DFT-PBEsol run on (010)-oriented monoclinic MnNi₃Ga surface [C2/c], 12.9 Å thick layer finished: net moment = 0.81 μB/atom
DFT-HSE06 run on trigonal RbAg₃Se₂ [P-3m1], Br substituting for Se, substitution level 1/12 finished: theoretical widest gap near the Fermi level = 1.165 eV, theoretical gap between filled and empty levels = 0.789 eV, net spin moment of the cell = 1 μB, largest spin moment on one atom = 0.170 μB
mBEEF run on hexagonal W₂Ru₃Co₃ [P-6m2], neutral W on the Co site, 24 atoms per supercell finished: density of states within about 0.4 eV of the Fermi level = 0.816 states/eV per atom
DFT-r2SCAN run on Zr6CuGe2 [P-62m] finished: density = 6.982 g/cm³, mean distance to the nearest neighbour = 2.788 Å, lattice constant a = 7.530 Å, lattice constant c = 3.662 Å, mean distance from Ge to its 9 nearest neighbours = 2.899 Å
vdW-DF-C09 run on monoclinic MgScNb₂N₄ [P2/m] finished: density of states within about 0.4 eV of the Fermi level = 0.353 states/eV per atom
evGW@r2SCAN run on monoclinic Pb₃SnTe₂Se₂ [C2/m] finished: theoretical band gap = 0.44 eV
DFT-PBEsol run on (010)-oriented monoclinic NdO₂ surface [C2/m], 8.0 Å thick layer finished: ionization energy = 2.85 eV
DFT-r2SCAN run on ilmenite-type MgGeO3 [R-3] finished: energy of formation = -2.40 eV/atom; vs experimental value: MgGeO3 (phase not stated): formation enthalpy = -1208.3 kJ/mol (298 K)